Simulation summary

At the r2SCAN level, Sr3VSb3 (strontium vanadium antimonide) (C2/m) shows a volume per atom of 35.6 Å³ per atom.

At the r2SCAN level, YCoSi (yttrium cobalt silicide) (P4/nmm) shows a density ρ of 5.55 g cm⁻³, an energy above the convex hull of competing phases of -37 meV/atom, an atomisation energy per atom of 5.22 eV/atom and an electronic density of states at the Fermi level N(E_F) of 0.45 per eV per atom.

At the r2SCAN+U+rVV10 level, Ni2SnO5 (nickel tin oxide) (P-1) shows a volume per atom of 10.5 Å³ per atom.

According to r2SCAN, the (3 3 1) face of rock-salt silver bromide has a surface energy γ of 0.24 J/m2.

According to r2SCAN, the (10-10) surface of ThMn2Al3 (P6/mmm) has a surface energy γ of 1.50 J/m2.

According to r2SCAN, intermetallic Sc3MgFeCo (R3m) (without spin polarization) has a volume per atom of 17.9 Å³ per atom.

At the r2SCAN+rVV10 level, Y2PtP2S (P1) shows a volume per atom of 19.5 Å³ per atom.

According to HSE06 with independent particles, zinc pyrovanadate (P-1) (wavelength: 589) has a linear absorption coefficient at a wavelength of 589 nm from HSE06 hybrid-functional bands of 0 per μm, a HSE06 high-frequency dielectric constant in the independent-particle approximation of 4.33 and an Abbe number from the HSE06 band structure of 23.9.

At the PBEsol level, intermetallic CaNiPd2 (P4/mmm) shows a magnetic moment of 0.18 Bohr magnetons per atom.

According to r2SCAN, Ba3GaWN5 (barium gallium tungsten nitride) (C2/m) (without spin polarization) has a volume per atom of 18.5 Å³ per atom.

At the r2SCAN level, HfNi2N (hafnium nickel nitride) (P21/c) shows a ΔE_f of -0.92 eV/atom.

At the PBEsol level, Ta38Os14C33 (tantalum osmium carbide) (P-3) shows a density ρ of 16.31 g cm⁻³, an energy above the convex hull of competing phases of 49 meV/atom and an electronic density of states at the Fermi level N(E_F) of 0.34 per eV per atom.